{"compound": "BaP₃Pt₂", "space_group": "P2₁/c", "method": "r²SCAN+rVV10", "magnetic moment [μB/atom]": 0.00}
{"compound": "Zr4AgIn3", "space_group": "I4/mmm", "method": "r²SCAN", "shear modulus [GPa]": 40, "Young's modulus [GPa]": 105}